First-principles data

Task: estimate the MS2 result for SnGeSi7C3 [Cm] (remark: doubtful: it includes the strain energy of another functional's geometry).
Answer: mixing energy relative to Ge₂Si₇C₃ and Sn₂Si₇C₃ in the Cm structure 49.13 meV atom⁻¹